Compound & Case & Method & Remark & Result \\
\hline
unsupported (011) nanosheet comprising 8 cationic layers of orthorhombic Pca21-ZrO2 & biaxially strained by +1.5%, positive and negative faces capped with OH⁻ and H⁺ respectively, 1 of each per 39 Å² cell, polar axis [001] & LDA on r2SCAN+rVV10 geometries & not checked against measurements; sensitive to the arrangement of H & vacuum level of the positively polarized surface relative to the negatively polarized surface 1.20 eV \\
nitrided SiO2 on the (0001) and (000-1) faces of 4H-SiC & Si atom (bonded to 3 C at 1.89 to 1.90 Å and 1 Si at 2.45 Å; 1.5 Å from the defect's centre; 0.7 Å into the 4H-SiC from the interface at the Si face (0001) of 4H-SiC) at an O vacancy (charge 0; 0.9 Å into the amorphous SiO2 from the interface at the Si face (0001) of 4H-SiC) in a stack & r2SCAN ΔSCF on HSE06 geometries & atoms' shifts narrowly missed their lab check; one small model of the interface; the frozen core made Si's shifts 12% too large in test molecules & EB(Si 2p) − ⟨EB⟩(Si 2p inside defect-free 4H-SiC) -0.26 eV \\